compound; symmetry; system; method; remark; result
Ca2LaSbO6; P21/c, No. 14; n-type carriers; HSE06+SOC; -; "Seebeck coefficient at 600 K (doping 1e+18 per cm³) -590 μV/K; Seebeck coefficient at 600 K (doping 1e+19 per cm³) -394 μV/K; Seebeck coefficient at 600 K (doping 1e+20 per cm³) -218 μV/K; Seebeck coefficient at 600 K (doping 1e+21 per cm³) -109 μV/K"
magnesium cadmium zinc telluride Mg2CdZn2Te5; I-4m2, No. 119; -; r²SCAN+rVV10; -; isochoric specific heat at 298 K 0.256 J/(g K)
silver phosphide AgP15; P-1, No. 2; n-type carriers; r²SCAN+SOC; The undoped crystal's own electrons and holes change the coefficient by 10 μV/K or more up to 10¹⁸ per cm³ at 900 K, and the second set's often at heavier doping and lower temperature too. Those values hang on the gap, and on giving electrons and holes the same relaxation time. r2SCAN usually makes a gap too narrow. HSE06 gives these bands a gap of 1.64 eV; "Seebeck coefficient at 600 K (doping 1e+18 per cm³) -644 μV/K; Seebeck coefficient at 600 K (doping 1e+19 per cm³) -447 μV/K; Seebeck coefficient at 600 K (doping 1e+20 per cm³) -259 μV/K; Seebeck coefficient at 600 K (doping 1e+21 per cm³) -104 μV/K"
anticotunnite Mg2Si; -; -; r2SCAN meta-GGA; -; "mean on site force constant (Mg) 66 N/m; mean on site force constant (Si) 97 N/m"
Ba3Te2S; P-3m1, No. 164; T = 600 K; r²SCAN+rVV10; -; "lattice thermal conductivity (a) 1.5 W/(m K); lattice thermal conductivity (b) 1.5 W/(m K); lattice thermal conductivity (c) 1.8 W/(m K)"
cesium gold titanium telluride Cs2Au2TiTe4; C222, No. 21; T = 300 K; r²SCAN+rVV10; -; "lattice thermal conductivity (a) 0.50 W/(m K); lattice thermal conductivity (b) 0.40 W/(m K); lattice thermal conductivity (c) 0.48 W/(m K)"
MgSiP2; Pna21, No. 33; n-type carriers; HSE06+SOC; -; "Seebeck coefficient at 900 K (doping 1e+18 per cm³) -733 μV/K; Seebeck coefficient at 900 K (doping 1e+19 per cm³) -535 μV/K; Seebeck coefficient at 900 K (doping 1e+20 per cm³) -338 μV/K; Seebeck coefficient at 900 K (doping 1e+21 per cm³) -146 μV/K"
scandium indium selenide ScInSe2; R-3m, No. 166; -; r²SCAN+rVV10; -; "mean phonon frequency 125 cm-1; Debye temperature of the mean phonon frequency 239 K; widest phonon gap 8 cm-1; zero point energy 23.2 meV/atom; isochoric specific heat at 298 K 0.302 J/(g K)"
potassium aluminum molybdenum oxide KAlMo2O8; P-3m1, No. 164; -; HSE06 hybrid DFT; -; "electronic permittivity 2.87; refractive index 1.69; birefringence 0.033; reflectance below the gap 0.066; electronic polarisability 17.2 Å³ per formula unit"
lutetium aluminum carbide LuAl3C3; P63/mmc, No. 194; -; HSE06+SOC; -; "undoped Seebeck coefficient (600 K) -96 μV/K; undoped Seebeck coefficient (900 K) -107 μV/K"
2H-InAs; -; -; r²SCAN+rVV10; -; "thermal pressure at 300 K (a) 0.86 MPa/K; thermal pressure at 300 K (b) 0.86 MPa/K; thermal pressure at 300 K (c) 0.92 MPa/K"
copper zinc aluminum telluride CuZn2AlTe4; I-42m, No. 121; n-type carriers; r²SCAN+SOC; -; "highest power factor over relaxation time (300 K) 18 ×10¹⁰ W/(m K² s); highest power factor over relaxation time (600 K) 58 ×10¹⁰ W/(m K² s); highest power factor over relaxation time (900 K) 100 ×10¹⁰ W/(m K² s)"